formula, symmetry, case, theory, remark, result
RuCo2Ag, P3m1, -, mBEEF, doubtful: it includes the strain energy of another functional's geometry, E_form 0.3 eV atom⁻¹
Ag2Na2Se4Th, "C2/m, no. 12", "(0 0 1) facet, 20.8 Å film", r2SCAN meta-GGA, -, VBM depth below vacuum 4.1 eV